First-principles data

* gallium mononitride, Al_Ga–V_Ga center, charge -1, spin 1, about C1 symmetry, nucleus: Ga with 4 N at 1.92 to 1.96 Å, 1.92 Å from the atom with the most spin, the 3rd highest in isotropic coupling's size of 3 such: HSE06 (remark: the isotropic part lacks core polarization) ⁶⁹Ga isotropic hyperfine coupling -49.9 MHz, Ga-69 dipolar hyperfine constant A_dip (A∥ = A_iso + 2A_dip) 0.66 MHz
* β-gallium sesquioxide (No. 12), N_O, charge 0, spin 1/2, on the O site with 3 Ga at a mean 1.87 Å, about Cs symmetry, nucleus: Ga with 3 O at 1.84 to 1.87 Å and 1 N at 1.88 Å, 1.88 Å from the atom with the most spin, mean of 2 alike: r2SCAN on HSE06 geometries (remark: the isotropic part lacks core polarization; in a test radical the isotropic part was over 25% off the all-electron value) ⁶⁹Ga isotropic hyperfine coupling -132 MHz, Ga-69 dipolar hyperfine constant A_dip (A∥ = A_iso + 2A_dip) 3.23 MHz
* indium gallium zinc oxide (No. 10), N_O–Si_Ga center, Ga and Zn ordered in rows, charge +1, spin 1/2, on the O site with 2 Ga and 2 Zn at a mean 2.03 Å, about C1 symmetry, nucleus: Ga with 4 O at 1.86 to 2.15 Å and 1 N at 1.99 Å, 1.99 Å from the atom with the most spin: DD-PBE0 on HSE06 geometries (remark: the isotropic part lacks core polarization) ⁶⁹Ga isotropic hyperfine coupling -100 MHz, Ga-69 dipolar hyperfine constant A_dip (A∥ = A_iso + 2A_dip) -1.58 MHz